Simulation summary

MgV4GaC2 [P-6m2]
functional: HSEsol
calculated band gap: 0.00 eV

CaYIr, film, in (110) orientation,, thickness of about 7 Å, with substitution of the outermost Ca by Sr
functional: N12-SX
calculated band gap: 0.00 eV

monoclinic GaAl2Sb3(010) surface [No. 9], 19.5 Å thick film
functional: r2SCAN+D4
calculated band gap: 0.86 eV

Ba9Ga4 [I4/m]
functional: HSE06
calculated band gap: 0.00 eV

monoclinic Ag2F5(100) surface [No. 15], 13.5 Å thick film
functional: HSEsol
calculated band gap: 0.00 eV

trigonal MgHf2Ni4Al(10-10) surface [No. 164], 3.6 Å thick film
functional: N12
calculated band gap: 0.00 eV

hexagonal NiCu3(11-20) surface [No. 187], 6.2 Å thick film
functional: HSE06
calculated band gap: 0.00 eV
observed: bulk Cu0.75Ni0.25 (alloy, Fm-3m): band gap = 0 eV (metallic, no gap)

orthorhombic MnNi5(010) surface [No. 65], 20.9 Å thick film
functional: r2SCAN
calculated band gap: 0.00 eV

orthorhombic Al3GaN2PSb [No. 38]
functional: HSE06
calculated band gap: 0.00 eV

Ba3Sn2 [P43212], (100) surface, 6.5 Å film
functional: r2SCAN
calculated band gap: 0.00 eV

NbSn2 [I4/mcm], (101) surface, 4.3 Å film
functional: PBEsol
calculated band gap: 0.00 eV
observed: bulk NbSn2 (Fddd): band gap = 0 eV (a metal, no gap)

monoclinic In2Al3As5(010) surface [No. 8], 6.2 Å thick film
functional: r2SCAN+rVV10
calculated band gap: 0.68 eV

tetragonal Nb8Rh(110) surface [No. 139], 13.7 Å thick film
functional: PBEsol
calculated band gap: 0.00 eV

SrTa2O6 [P-31m], (11-20) surface, 10.6 Å film
functional: PBEsol
calculated band gap: 4.19 eV
observed: bulk SrTa2O6 (phase not stated): band gap = 4.4 eV (powder)

monoclinic CdHgZn3Te5 [No. 8]
functional: PBEsol
calculated band gap: 0.56 eV

tetragonal AlBN2(100) surface [No. 115], 4.2 Å thick film
functional: LAK
calculated band gap: 1.85 eV